Computed values

Compound	Space group	Theory	Remark	Result
Ga5Al2N5Sb2	R3m	TASK	-	electronic density of states near the Fermi level (within about 0.4 eV) 0.112 states/eV per atom
Ru2Co2Al7	C2/m	MACE-MPA-0 (machine-learned potential)	doubtful: it relaxed to a cell whose proportions differ from the given one's by over 8%	B0 143 GPa